Computed values

With r²SCAN+rVV10, we obtain for C16H30Si2 (P-1, triclinic) a field gradient Vzz (Si) of 1.45 ×10²¹ V/m² and a field gradient's asymmetry (Si) of 0.20. With DFT (r2SCAN), we obtain for Ca2Au3Al4Ge2 (Cmmm) an interband ε2 (0.5 eV) of 51, an interband ε2 (0.75 eV) of 31, an interband ε2 (1 eV) of 26, an interband ε2 (1.25 eV) of 20, an interband ε2 (1.5 eV) of 14 and an interband ε2 (2 eV) of 10. Calculations on Ba2InSn3 (Cm) with DFT (r2SCAN) (remark: metallic, and in good metals electrons carry most of the heat) yield an electronic thermal conductivity by Wiedemann Franz at 300 K (PBEsol) of 5.6 W/(m K), a bulk over shear modulus of 1.54, a longitudinal sound speed of 3.39 km/s, a transverse sound speed of 2.00 km/s, a mean sound speed of 2.21 km/s, a Debye temperature of 200 K and a minimum lattice thermal conductivity of 0.38 W/(m K). Calculations on As1 Mo1 O6 Sr1 (P312, trigonal) with r²SCAN+U yield a bulk modulus of 109 GPa. Calculations on C6H10NO5P (P-1) with r²SCAN+rVV10 yield a nearest neighbours (H–O) of 0.99 Å, a nearest neighbours (H–N) of 1.04 Å, a nearest neighbours (C–H) of 1.08 Å, a nearest neighbours (C–N) of 1.34 Å and a nearest neighbours (P–O) of 1.51 Å. With r²SCAN shifted to the HSE06 gap, we obtain for K2 O10 U1 W2 (Pnma, orthorhombic) an onset of direct absorption at 1 per μm of 4.31 eV, a calculated onset above band gap of 0.29 eV, an onset of direct absorption at 10 per μm of 4.61 eV, a direct absorption at 589 nm of 0.00 per μm and an efficiency of an ideal solar cell 0.5 μm thick by direct absorption of 0.0 %. Calculations on Au3 Ca2 Si4 Zn1 (P-4m2, tetragonal) with DFT (r2SCAN) yield an interband ε2 (0.5 eV) of 72, an interband ε2 (0.75 eV) of 40, an interband ε2 (1 eV) of 21, an interband ε2 (1.25 eV) of 14, an interband ε2 (1.5 eV) of 13 and an interband ε2 (2 eV) of 12. Calculations on HfRuC (P-62m) with DFT (r2SCAN) yield an absorption of a small sphere in water (400 to 700 nm) of 8.5 μm²/μm³ and an absorption of a small sphere in water (700 to 1350 nm) of 4.9 μm²/μm³. Calculations on Ba2 F1 O3 Sc1 (P4/nmm, tetragonal) with DFT (r2SCAN) yield a calculated band gap of 4.0 eV. With DFT (r2SCAN), we obtain for Dy3NiAlS7 (P63) a bulk modulus of 70 GPa. Calculations on Ca2 Ga3 Rh4 Zn1 (P-4m2, tetragonal) with DFT (r2SCAN) yield an elastic constant (C11) of 160 GPa, an elastic constant (C12) of 75.5 GPa, an elastic constant (C13) of 101 GPa, an elastic constant (C33) of 151 GPa, an elastic constant (C44) of 30.0 GPa and an elastic constant (C66) of 37.9 GPa. With DFT (r2SCAN), we obtain for GdCo9Si2 (I41/amd) a mean Bader basin volume (Gd) of 15.9 Å³, a mean Bader basin volume (Co) of 12.0 Å³ and a mean Bader basin volume (Si) of 11.5 Å³. Calculations on Pa3 Rb4 Se8 U1 (R-3m, rhombohedral) with r²SCAN+rVV10 yield a mean Bader basin volume (Rb) of 27.9 Å³, a mean Bader basin volume (Pa) of 23.0 Å³, a mean Bader basin volume (U) of 22.8 Å³ and a mean Bader basin volume (Se) of 36.1 Å³. With DFT (r2SCAN), we obtain for Ba1 F7 Na2 Rb2 (C2/m, monoclinic) a volume of 17 Å³ per atom. With DFT (r2SCAN), we obtain for Hf1 K2 Li2 S4 (C2/m, monoclinic) a hole mass (along b) of 0.39 m_e and a hole mass (at 2° from a) of 1.6 m_e. Calculations on Cs1 H1 Te1 (Amm2, orthorhombic) with r²SCAN+rVV10 yield an electron mass (along a) of 0.090 m_e, an electron mass (along b) of 21 m_e and an electron mass (along c) of 43 m_e.